Calculated properties

## La2NiTiO6 (R-3), (11-20) surface, 5.6 Å film
HSE06 hybrid DFT results
remark: not the ground state
surface energy per unit area: 0.96 J m⁻²

## intermetallic ZrTa₅Mo₆(001) (Immm), slab thickness = 13.6 Å
EAM (force field) results
surface energy per unit area: 2.21 J m⁻²

## CdHg₄Se₂Te₃(100) (I-4m2), slab thickness = 4.5 Å
r2SCAN meta-GGA results
surface energy per unit area: 0.15 J m⁻²

## potassium copper niobium selenide K₂CuNbSe₄ (Fddd), (010) surface plane, slab thickness = 6.7 Å
r2SCAN meta-GGA results
surface energy per unit area: 0.20 J m⁻²

## intermetallic Sc₂ZrAl₅(100) (I4/mmm), slab thickness = 8.2 Å
mBEEF results
remark: doubtful: it includes the strain energy of another functional's geometry
surface energy per unit area: 1.33 J m⁻²

## Ti2Nb3N5 (C2/m), (001) surface, 9.7 Å film
r2SCAN meta-GGA results
surface energy per unit area: 1.96 J m⁻²

## tantalum niobium vanadium nitride Ta₂NbVN₄ (P-6m2), (11-20) surface plane, slab thickness = 5.8 Å
GGA-PBEsol results
remark: doubtful
surface energy per unit area: 3.21 J m⁻²

## As₂Ga₅PSb₂(100) (I-4m2), slab thickness = 4.1 Å
SOGGA results
remark: doubtful: it includes the strain energy of another functional's geometry
surface energy per unit area: 0.54 J m⁻²

## BCuSSe(010) (Cc), slab thickness = 14.4 Å
r2SCAN meta-GGA results
surface energy per unit area: 0.35 J m⁻²

## CdSe₃TeZn₃(11-20) (P3m1), slab thickness = 8.2 Å
HISS results
remark: doubtful: it includes the strain energy of another functional's geometry
surface energy per unit area: 0.20 J m⁻²

## intermetallic ScGa(100) (Cmcm), slab thickness = 7.9 Å
r²SCAN+SOC results
surface energy per unit area: 1.64 J m⁻²

## copper cadmium gallium sulfide CuCdGaS₃ (Cm), (010) surface plane, slab thickness = 3.8 Å
r2SCAN meta-GGA results
surface energy per unit area: 0.37 J m⁻²

## intermetallic BaMgAu₂Zn(100) (I-4m2), slab thickness = 8.7 Å
DFT-LDA results
remark: doubtful: it includes the strain energy of another functional's geometry
surface energy per unit area: 1.13 J m⁻²

## intermetallic Mn₂Pt₆Ni(001) (Fmmm), slab thickness = 17.4 Å
r2SCAN meta-GGA results
remark: not the ground state
surface energy per unit area: 2.09 J m⁻²

## lanthanum lutetium aluminum oxide LaLu₂AlO₆ (Pmn2₁), (010) surface plane, slab thickness = 11.1 Å
HSE06 hybrid DFT results
surface energy per unit area: 0.85 J m⁻²

## Sr2CaGa2Ge2 (Immm), (010) surface, 4.6 Å film
optB88-vdW results
remark: doubtful: it includes the strain energy of another functional's geometry
surface energy per unit area: 0.90 J m⁻²

## intermetallic Zr₂Ta₂Rh(101) (I4/mmm), slab thickness = 13.0 Å
r²SCAN+D3(BJ) results
remark: doubtful: it includes the strain energy of another functional's geometry
surface energy per unit area: 2.72 J m⁻²

## CsCl-type GaRh(110), slab thickness = 6.4 Å
GGA-PBEsol results
surface energy per unit area: 1.53 J m⁻²

## cesium strontium zinc sulfide Cs₂SrZn₂S₄ (C2/m), (010) surface plane, slab thickness = 8.1 Å
HISS results
remark: doubtful: it includes the strain energy of another functional's geometry
surface energy per unit area: 0.52 J m⁻²

## Ti3SnC (P4/mbm), (100) surface, 8.9 Å film
PET-MAD-S 1.6 (machine-learned potential) results
remark: doubtful
surface energy per unit area: 2.34 J m⁻²

## barium palladium germanide Ba₂PdGe (R3m), (11-20) surface plane, slab thickness = 6.7 Å
WC results
remark: doubtful: it includes the strain energy of another functional's geometry
surface energy per unit area: 0.71 J m⁻²

## BiFS(11-20) (P6₃mc), slab thickness = 4.0 Å
r²SCAN+rVV10 results
surface energy per unit area: 0.45 J m⁻²

## intermetallic ScZr₂In₃(010) (Cmmm), slab thickness = 13.3 Å
r2SCAN meta-GGA results
surface energy per unit area: 1.39 J m⁻²

## intermetallic TiNb₂Ru₃(11-20) (P-3m1), slab thickness = 6.6 Å
SevenNet-l3i5 (machine-learned potential) results
surface energy per unit area: 1.58 J m⁻²